Simulation summary

* free-standing (112) slab of tetragonal (P42/nmc) ZrO2 with 8 cation layers, indexed on a 3.6 × 3.6 × 5.2 Å cell, with 5 H2O taken up on each face per 37 Å² cell: PBEsol on r2SCAN+rVV10 geometries (remark: not checked against measurements) energy of the crystal that it was cut from relative to the bulk monoclinic (P21/c) phase 78.7 meV per cation